Calculated properties

When monoclinic mercury zinc telluride (Hg₂ZnTe₃) [Cc] is calculated with Meep, on r2SCAN with the gap of HSE06, the wire-grid extinction ratio at 248 nm is 37.4 dB and the wire-grid transmittance at 248 nm is 43 %.

When tetragonal Hf₂CN [P4/mmm] (start: r²SCAN) is calculated with G0W0@r2SCAN, the quasiparticle weight Z at the Fermi level by G0W0 from r2SCAN is 0.75, the narrowing of the bands at the Fermi level by G0W0 from r2SCAN is -5 % and the occupied bandwidth by G0W0 from r2SCAN is 8.47 eV.